Computed values

K2CaSn2S4 (C2/m), (010) surface, 8.1 Å film; HSE06; theoretical E_g: 1.93 eV
Mo2SSe2Te (C2/m), sheet, 2 layers; HSEsol; theoretical E_g: 1.60 eV
Sc2TiO5 (Cmcm), (001) surface, 15.0 Å film; HSE06; theoretical E_g: 4.84 eV
ScZnIn2, (001) film, about 7 Å thick ({0001} on the underlying hexagonal axes); HSE06; theoretical E_g: 0.00 eV
tetragonal ordered Hf0.5Zr2.5Ru2 (110) surface (P4/mmm, #123), thickness t = 6.9 Å; optB88-vdW; theoretical E_g: 0.00 eV
monoclinic Pt2Pd4In (110) surface (C2/m, #12), thickness t = 10.7 Å; WC; theoretical E_g: 0.00 eV
tetragonal Mo5CuAl2 (P-4m2, #115); optPBE-vdW; theoretical E_g: 0.00 eV
orthorhombic Fe3N2 (001) surface (Pnma, #62), thickness t = 16.5 Å; HSE06; theoretical E_g: 0.00 eV